Simulation summary

CuFeO(PO₄) (C2/c, No. 15) by r2SCAN+rVV10 → magnetization M 0.0 μB per atom